Q: What does DFT (r2SCAN) give for Ti2AlN in R3m?
A: The volume is 13 Å3/atom.

Q: What does hybrid DFT (HSE06) give for Ba4SnSiO8 in #6?
A: The volume is 19 Å3/atom.

Q: What does PET-OMat-S (machine-learned potential) give for Ca2Pd3Si in #166 ((11-20) in-plane biaxial strain of +2%)?
A: The volume is 19 Å3/atom.

Task: estimate the DFT (r2SCAN) result for Pb2ClF5 in #107.
Answer: volume 24 Å3/atom